Task: estimate the PBEsol result for AlNiHf (space group #189) (-3.6% [1-100] uniaxial strain) (remark: doubtful).
Answer: energy difference ΔE with respect to the unstrained lattice 4.821 meV atom⁻¹

Task: estimate the vdW-DF-cx result for stannite SnCdCu2S4 (+1% [100] uniaxial strain).
Answer: energy difference ΔE with respect to the unstrained lattice 0.716 meV atom⁻¹ and uniaxial tensile stress (negative in compression) 0.351 GPa

Task: estimate the PET-OMat-S (machine-learned potential) result for Zn4BeMgS6 (space group #8) (+2% uniaxial deformation along [100], cell otherwise fixed).
Answer: energy difference ΔE with respect to the unstrained lattice 2.702 meV atom⁻¹ and uniaxial tensile stress (negative in compression) 2.179 GPa

Task: estimate the PBEsol result for In2CuAgS4 (space group #121) (+2.25% shear deformation between [001] and [110]).
Answer: energy difference ΔE with respect to the unstrained lattice 1.029 meV atom⁻¹ and shear stress τ 0.657 GPa

Task: estimate the MACE-MPA-0 (machine-learned potential) result for MnTe (space group #194) (biaxial ε∥ = +2%, (0001) plane).
Answer: energy difference ΔE with respect to the unstrained lattice 4.182 meV atom⁻¹ and ⟨σ∥⟩ (tension positive) 1.385 GPa

Q: What does GFN1-xTB (tight binding) give for GaAl5P5As (space group P3m1) (-1.2% biaxial strain in the (0001) plane)?
A: The energy difference ΔE with respect to the unstrained lattice is 3.042 meV atom⁻¹ and the ⟨σ∥⟩ (tension positive) is -1.920 GPa.

Task: estimate the r2SCAN result for MoW2 (space group #63) (biaxial ε∥ = +1.6%, (001) plane) (remark: doubtful).
Answer: energy difference ΔE with respect to the unstrained lattice 12.55 meV atom⁻¹

Task: estimate the PBEsol result for A15 IrTi3 (+1.5% [110] uniaxial strain).
Answer: energy difference ΔE with respect to the unstrained lattice -0.589 meV atom⁻¹ and uniaxial tensile stress (negative in compression) 0.446 GPa